Computed values

A Si atom (in C2H7NSi; bonded to H and N, and to N of the surface) of the adsorbed product of the step N-SiH(NMe2)2* + H → N-SiH(NMe2)* + HNMe2 (earlier: SiH(NMe2)3 binds at N-H and loses NMe2 as HNMe2) on (0001) surface of β-Si3N4 with NH2 and NH coverages of 6.0 and 6.0 nm⁻² (coverage 0.67 per nm²) was studied in PBEsol ΔSCF on r²SCAN+rVV10 geometries (remark: its lab check passed, but had no case like this; the product may have lower forms), where its Si 2p3/2 BE (vs. E_vac of the adsorbate-free surface, one-point calibration to experiment) equals 104.59 eV and its EB(Si 2p3/2) − EB(substrate Si 2p3/2) equals 0.04 eV.
A surface Si atom (bonded to 3 Si, and to C of the adsorbate; 1.9 Å below the adsorbate-free surface's top heavy atom) beside reacted ZnMe2 (split into CH3ClZn (with Cl from the slab, with no bond to the surface) and CH3 (on Si)) on Cl–Si(100)(2×1) with one Si–Cl bond per dimer atom (coverage 0.85 per nm²) was studied in HSE06 ΔSCF on r²SCAN+rVV10 geometries (remark: its lab check passed, but had no case like this; other products may be lower), where its Si 2p3/2 BE (vs. E_vac of the adsorbate-free surface, one-point calibration to experiment) equals 105.22 eV and its EB(Si 2p3/2) − EB(substrate Si 2p3/2) equals 0.15 eV.
Within r²SCAN ΔSCF on r²SCAN+rVV10 geometries, a Si atom (bonded to 3 C and Cl) of intact adsorbed SiMe3Cl on clean Si0.5Ge0.5(100)-p(2×2) with buckled dimers (coverage 0.82 per nm²) (remark: its lab check passed, but had no case like this; one random arrangement of the alloy; at best metastable, as a reacted form is lower) is found to have a Si 2p3/2 BE (vs. E_vac of the adsorbate-free surface, one-point calibration to experiment) of 106.78 eV, an EB(Si 2p3/2) − EB(substrate Si 2p3/2) of 2.57 eV, an initial-state term of ΔEB(Si 2p3/2) relative to the substrate line of 0.92 eV and a screening component of the substrate-referenced silicon 2p3/2 binding-energy shift of 1.65 eV.